Simulation summary

formula & space group & system & lab value & method & result \\
\hline
Zr2N2Te & Immm & +3% biaxial strain in the (001) plane, other dimensions held & - & GGA-PBEsol & absorption edge at α = 10 μm⁻¹ 2.108 eV; R(589 nm) 38.84 %; index of refraction n for 589 nm light 4.255; absorption index k at 589 nm 0.463; index of refraction n for 193 nm light 2.073; absorption index k at 193 nm 1.753 \\
KSc2NbO6 & R3 & - & - & LAK & absorption edge at α = 10 μm⁻¹ 4.311 eV; R(589 nm) 13.36 %; index of refraction n for 589 nm light 2.152; absorption index k at 589 nm 0.000; index of refraction n for 193 nm light 2.348; absorption index k at 193 nm 1.167 \\
Ag$_{4}$C$_{4}$N$_{4}$Te$_{3}$S & Pm & +4.5% biaxial strain in the (001) plane & - & GW (G0W0@HSE06) & absorption edge at α = 10 μm⁻¹ 3.958 eV; R(589 nm) 11.53 %; index of refraction n for 589 nm light 2.028; index of refraction n for 193 nm light 2.220; absorption index k at 193 nm 1.545 \\
Na$_{4}$AlGaF$_{10}$ & C2/m & +3.6% shear strain between [100] and [010] & - & GGA-PBEsol & absorption edge at α = 10 μm⁻¹ 6.782 eV; R(589 nm) 2.569 %; index of refraction n for 589 nm light 1.382; absorption index k at 589 nm 0.000; index of refraction n for 193 nm light 1.593; absorption index k at 193 nm 0.080 \\
H$_{8}$TiN$_{2}$F$_{6}$ & P$\bar{3}$m1 & at 2 GPa & - & r²SCAN+D3(BJ) & absorption edge at α = 10 μm⁻¹ 5.605 eV; R(589 nm) 5.609 %; index of refraction n for 589 nm light 1.621; absorption index k at 589 nm 0.000; index of refraction n for 193 nm light 1.525; absorption index k at 193 nm 1.147 \\
CdGeO3 & R3c & on the lattice of ZnGeO3 & - & GGA-PBEsol & absorption edge at α = 10 μm⁻¹ 4.162 eV; R(589 nm) 14.30 %; index of refraction n for 589 nm light 2.216; absorption index k at 589 nm 0.002; index of refraction n for 193 nm light 2.295; absorption index k at 193 nm 0.802 \\
Sr2SnF8 & C2/m & - & - & DD-r²SCANH & absorption edge at α = 10 μm⁻¹ 11.87 eV; R(589 nm) 2.245 %; index of refraction n for 589 nm light 1.353; absorption index k at 589 nm 0.000; index of refraction n for 193 nm light 1.388; absorption index k at 193 nm 0.000 \\
SrTiO$_{3}$ (strontium titanium trioxide) & Imma & - & SrTiO3 (Pm-3m): refractive index 2.49 & r²SCAN & absorption edge at α = 10 μm⁻¹ 3.061 eV; index of refraction n for 589 nm light 2.547; absorption index k at 589 nm 0.000; index of refraction n for 193 nm light 1.633 \\
NaLiTiTeO$_{6}$ & R3 & - & - & r²SCAN & absorption edge at α = 10 μm⁻¹ 3.969 eV; R(589 nm) 11.86 %; index of refraction n for 589 nm light 2.050; absorption index k at 589 nm 0.000; index of refraction n for 193 nm light 2.381; absorption index k at 193 nm 0.622 \\
Cu2B2S3Se & Pc & -3% uniaxial strain along [100] & - & r²SCAN & absorption edge at α = 10 μm⁻¹ 3.013 eV; R(589 nm) 26.84 %; index of refraction n for 589 nm light 3.150; absorption index k at 589 nm 0.003; index of refraction n for 193 nm light 2.535; absorption index k at 193 nm 1.237 \\
TlAlPo2 & I4/mcm & +3% biaxial strain in the (001) plane & - & HSEsol & absorption edge at α = 10 μm⁻¹ 1.820 eV; R(589 nm) 36.62 %; index of refraction n for 589 nm light 3.938; absorption index k at 589 nm 0.684; index of refraction n for 193 nm light 1.279; absorption index k at 193 nm 2.282 \\
SrCaAl$_{2}$O$_{5}$ & Cm & - & - & HSE & absorption edge at α = 10 μm⁻¹ 6.480 eV; R(589 nm) 8.487 %; index of refraction n for 589 nm light 1.822; absorption index k at 589 nm 0.000; index of refraction n for 193 nm light 2.143; absorption index k at 193 nm 0.145 \\
beta-Mg2P2O7 & C2/m & - & Mg2P2O7 (monoclinic, P21/c): refractive index 1.604 (at 589 nm, anisotropic crystal) & r²SCAN & absorption edge at α = 10 μm⁻¹ 8.340 eV; R(589 nm) 5.654 %; index of refraction n for 589 nm light 1.624; absorption index k at 589 nm 0.000; index of refraction n for 193 nm light 1.787; absorption index k at 193 nm 0.000 \\
GeCl$_{3}$ & R$\bar{3}$ & at 4 GPa & - & GW (G0W0@HSE06) & absorption edge at α = 10 μm⁻¹ 6.847 eV; absorption index k at 589 nm 0.000 \\
Pb$_{4}$CdSe$_{5}$ & I4/mmm & - & - & revTPSS & absorption edge at α = 10 μm⁻¹ 1.520 eV; R(589 nm) 53.72 %; index of refraction n for 589 nm light 5.753; absorption index k at 589 nm 2.029; index of refraction n for 193 nm light 1.182; absorption index k at 193 nm 1.591 \\
ScCuS$_{2}$O$_{8}$ & C2/m & - & - & TPSS & absorption edge at α = 10 μm⁻¹ 5.120 eV; R(589 nm) 8.262 %; index of refraction n for 589 nm light 1.807; absorption index k at 589 nm 0.001; index of refraction n for 193 nm light 1.820; absorption index k at 193 nm 0.312 \\
SiC & P3m1 & +0.75% shear strain between [11-20] and [0001] & unstrained SiC (moissanite): refractive index 2.65 (single crystal, synthetic gemstone) & r²SCAN & absorption edge at α = 10 μm⁻¹ 5.092 eV; R(589 nm) 20.35 %; index of refraction n for 589 nm light 2.644; absorption index k at 589 nm 0.000; index of refraction n for 193 nm light 3.898; absorption index k at 193 nm 1.174 \\
CrSi$_{2}$ (chromium disilicide) & Fddd & +2.25% shear strain between [010] and [100] & CrSi2 (P6222): refractive index 2.458 (at 400 nm, polycrystalline film) & r²SCAN & absorption edge at α = 10 μm⁻¹ 0.979 eV; R(589 nm) 50.31 %; index of refraction n for 589 nm light 4.369; absorption index k at 589 nm 2.519; index of refraction n for 193 nm light 2.656; absorption index k at 193 nm 3.937 \\
ScBiO$_{4}$ & Cmmm & - & - & MN12-SX & absorption edge at α = 10 μm⁻¹ 3.516 eV; R(589 nm) 14.52 %; index of refraction n for 589 nm light 2.231; absorption index k at 589 nm 0.000; index of refraction n for 193 nm light 2.185; absorption index k at 193 nm 0.497 \\
Ca2SnO4 & Fddd & - & - & r²SCAN & absorption edge at α = 10 μm⁻¹ 4.067 eV; R(589 nm) 10.12 %; index of refraction n for 589 nm light 1.933; absorption index k at 589 nm 0.000; index of refraction n for 193 nm light 2.125; absorption index k at 193 nm 0.416 \\
Pb$_{4}$GeS$_{5}$ & I4 & -2.4% biaxial strain in the (001) plane, other dimensions held & - & HSE & absorption edge at α = 10 μm⁻¹ 1.782 eV; R(589 nm) 43.25 %; index of refraction n for 589 nm light 4.660; absorption index k at 589 nm 0.898; index of refraction n for 193 nm light 1.066; absorption index k at 193 nm 1.979 \\
LuAlB$_{2}$O$_{6}$ & R$\bar{3}$ & +2.4% biaxial strain in the (0001) plane & - & HSE & absorption edge at α = 10 μm⁻¹ 8.008 eV; R(589 nm) 7.020 %; index of refraction n for 589 nm light 1.721; absorption index k at 589 nm 0.000; index of refraction n for 193 nm light 1.908; absorption index k at 193 nm 0.000 \\
CaLa$_{2}$TiO$_{6}$ & R$\bar{3}$ & - & - & DD-r²SCANH & absorption edge at α = 10 μm⁻¹ 5.821 eV; R(589 nm) 12.01 %; index of refraction n for 589 nm light 2.060; absorption index k at 589 nm 0.000; index of refraction n for 193 nm light 2.732; absorption index k at 193 nm 0.627 \\
NaBe$_{2}$Zn$_{2}$P$_{3}$ & R3m & R3m order with 50% unlike pairs & - & PBE0-1/3 & absorption edge at α = 10 μm⁻¹ 3.701 eV; R(589 nm) 22.88 %; index of refraction n for 589 nm light 2.834; absorption index k at 589 nm 0.000; index of refraction n for 193 nm light 3.649; absorption index k at 193 nm 2.908 \\
Ge$_{2}$SiN$_{4}$ & I$\bar{4}$2d & -1% uniaxial strain along [001] & - & r²SCAN & absorption edge at α = 10 μm⁻¹ 4.972 eV; R(589 nm) 15.07 %; index of refraction n for 589 nm light 2.269; absorption index k at 589 nm 0.000; index of refraction n for 193 nm light 2.778; absorption index k at 193 nm 0.783 \\
beta-stannous sulfide & Cmcm & +1.6% uniaxial strain along [010], other dimensions held & unstrained SnS (orthorhombic): refractive index 3.6 (single crystal, infrared, extrapolated to zero wavelength, excluding lattice and free-carrier parts, infrared reflection) & r²SCAN+rVV10 & absorption edge at α = 10 μm⁻¹ 1.520 eV; R(589 nm) 48.35 %; index of refraction n for 589 nm light 5.033; absorption index k at 589 nm 1.607; index of refraction n for 193 nm light 1.264; absorption index k at 193 nm 2.085 \\
LaBiIn$_{2}$O$_{6}$ & Pmn2$_{1}$ & +1% biaxial strain in the (010) plane & - & DD-PBE0 & absorption edge at α = 10 μm⁻¹ 4.589 eV; R(589 nm) 15.75 %; index of refraction n for 589 nm light 2.316; absorption index k at 589 nm 0.000; index of refraction n for 193 nm light 2.558; absorption index k at 193 nm 1.274 \\
In$_{2}$SnF$_{4}$ & I4/mmm & on the lattice of In2PbF4 & - & rev-vdW-DF2 & absorption edge at α = 10 μm⁻¹ 2.428 eV; R(589 nm) 25.52 %; index of refraction n for 589 nm light 3.041; absorption index k at 589 nm 0.024; index of refraction n for 193 nm light 1.567; absorption index k at 193 nm 1.184 \\
Ag2ZnSnS4 & I-42m & - & - & HSE & absorption edge at α = 10 μm⁻¹ 2.588 eV; R(589 nm) 20.68 %; index of refraction n for 589 nm light 2.650; absorption index k at 589 nm 0.203; index of refraction n for 193 nm light 2.375; absorption index k at 193 nm 1.306 \\
MgK2SiTeSe3 & Cm & - & - & HSE & absorption edge at α = 10 μm⁻¹ 3.918 eV; R(589 nm) 17.59 %; index of refraction n for 589 nm light 2.445; absorption index k at 589 nm 0.000; index of refraction n for 193 nm light 2.431; absorption index k at 193 nm 1.833 \\
SrHfSe$_{3}$ (strontium hafnium selenide) & Amm2 & on the lattice of BaHfSe3 & - & HSE & absorption edge at α = 10 μm⁻¹ 2.034 eV; R(589 nm) 31.63 %; index of refraction n for 589 nm light 3.470; absorption index k at 589 nm 0.568; index of refraction n for 193 nm light 1.815; absorption index k at 193 nm 1.379 \\
MgPb$_{3}$S$_{2}$SeTe & I4mm & - & - & r²SCAN & absorption edge at α = 10 μm⁻¹ 1.781 eV; R(589 nm) 42.84 %; index of refraction n for 589 nm light 4.519; absorption index k at 589 nm 1.078; index of refraction n for 193 nm light 1.321; absorption index k at 193 nm 1.899 \\